First-principles data

At the r²SCAN+rVV10 level, a Ge dangling bond (backed by three Ge) near the interface of Al2O3 on Ge(001) (0.7 Å into the Ge from interface 1, the upper (001) face of Ge against Al2O3, total charge 0, reaction: Ge-H + H2O → Ge-OH + H2) (remark: one path at one site in one model; an end point may not be fully relaxed; more than one step, with one saddle converged; not checked against measurements) shows a transition-state energy ETS referenced to the isolated neutral passivated dangling bond and H2O(g) of 1.14 eV.
At the r²SCAN+rVV10 level, an unsaturated bond on a Ga atom bonded to three N atoms, close to the interface of Al2O3 on Al0.25Ga0.75N(0001) (0.9 Å into the Al0.25Ga0.75N from interface 1, the Ga face, (0001), of Al0.25Ga0.75N against Al2O3, total charge 0, reaction: among the atoms of Ga-F + H2O, a step that breaks Ga-F, O-Al, Al-F and O-H and forms O-H, Al-O and Al-F) (remark: one path at one site in one model; a more direct path may be much lower; not checked against measurements) shows a transition-state energy ETS referenced to the isolated neutral passivated dangling bond and H2O(g) of 0.98 eV.